DFT results

When LaY2ScO6 [#146] (uniaxially strained by +2% along [11-20]) is calculated with HSE06, the calculated electronic band gap is 5.8 eV.
When AgCu3O2 [#166] (at 8 gigapascals) is calculated with B3LYP, the calculated electronic band gap is 2.3 eV.